{"formula": "gas-phase reaction Mo(cyclo[CH2CHCHCHCHCHCH])(CO)2 + Si(NH2)4 → MoH(cyclo[CH2CHCHCHCHCHCH])(NHSi(NH2)3)(CO)2", "case": "second reactant: a molecular model of an amino group; surface modeled: silicon nitride", "xc": "ωB97M-V//ωB97X-D3(BJ)", "remark": "not checked against measurements", "reaction enthalpy at 298 K [kJ/mol]": -35.0, "Gibbs energy of reaction at 100 °C and 1 bar [kJ/mol]": 32.9, "Gibbs energy of reaction at 200 °C and 1 bar [kJ/mol]": 52.1, "Gibbs energy of reaction at 300 °C and 1 bar [kJ/mol]": 71.1, "Gibbs energy of reaction at 400 °C and 1 bar [kJ/mol]": 90.2}
{"formula": "gas-phase reaction Mo(N(CH3)2)4 → MoH(N(CH3)2)3 + CH3NCH2", "xc": "r²SCAN+rVV10//PBE0-D3(BJ)", "remark": "not checked against measurements; a ground state's spin is unsure", "reaction enthalpy at 298 K [kJ/mol]": 172.5}
{"formula": "gas-phase reaction Ta(NEt)(OiPr)3 → Ta(NEt)(OH)(OiPr)2 + propene", "xc": "CCSD(T)//PBE0-D3(BJ)", "remark": "not checked against measurements", "reaction enthalpy at 298 K [kJ/mol]": 72.9}
{"formula": "gas-phase silylation MoH2Cp2 + SiH4 → MoH(SiH3)Cp2 + H2", "xc": "r²SCAN-D4//ωB97X-D3(BJ)", "remark": "not checked against measurements", "reaction enthalpy at 298 K [kJ/mol]": -22.8}
{"formula": "gas-phase reaction GaH2(iBu) → GaH3 + Me2C=CH2", "xc": "CCSD(T)//PBE0-D3(BJ)", "remark": "not checked against measurements", "reaction enthalpy at 298 K [kJ/mol]": 95.7}
{"formula": "RhCl(CO)₂ + HN(CH₃)₂ → Rh(N(CH₃)₂)(CO)₂ + HCl (protonolysis, gas phase)", "xc": "PBE0-D3(BJ)//ωB97X-D3(BJ)", "remark": "the same calculation in ωB97M-V missed its lab check on transition metals' reaction enthalpies", "reaction enthalpy at 298 K [kJ/mol]": 63.5}
{"formula": "insertion TiCl₄(g) + SiF₂(g) → Ti(SiClF₂)Cl₃(g)", "xc": "r²SCAN-D4//ωB97X-D3(BJ)", "remark": "the same calculation in ωB97M-V missed its lab check on transition metals' reaction enthalpies", "reaction enthalpy at 298 K [kJ/mol]": -72.5}
{"formula": "gas-phase silyl group transfer between Ti(CH₃)Cl₃ and Si₂H₆ producing Ti(SiH₃)(CH₃)Cl₂ and SiH₃Cl", "xc": "ωB97M-V//ωB97X-D3(BJ)", "remark": "not checked against measurements", "reaction enthalpy at 298 K [kJ/mol]": 86.2, "Gibbs energy of reaction at 100 °C and 1 bar [kJ/mol]": 78.0, "Gibbs energy of reaction at 200 °C and 1 bar [kJ/mol]": 76.7, "Gibbs energy of reaction at 300 °C and 1 bar [kJ/mol]": 75.5, "Gibbs energy of reaction at 400 °C and 1 bar [kJ/mol]": 74.5}